Simulation summary

CsInBiSb (C2/m), temperature: 300 by a constant relaxation time in r2SCAN with spin-orbit coupling -> undoped Seebeck coefficient at room temperature -94 uV/K
Ir₂TaLi (Fm3̄m, cubic), temperature: 300 by a constant relaxation time in r2SCAN with spin-orbit coupling -> undoped Seebeck coefficient at room temperature -13 uV/K